We ran r²SCAN+rVV10 on a free-standing (010) slab of monoclinic (P21/c) Hf0.5Zr0.5O2 with 6 cation layers (layer-by-layer Hf/Zr alternation, 1 O-to-NH substitution(s) per surface in a 27 Å² cell) (remark: not checked against measurements) and found that its tensile surface stress along the 5.11 Å in-plane lattice vector (compression negative) is 0.38 N/m, its surface stress f_⊥ (perpendicular to the 5.11 Å cell edge, positive for tension) is 4.04 N/m and its abs. shear surface stress (along the 5.11 Å cell axis) is 1.05 N/m.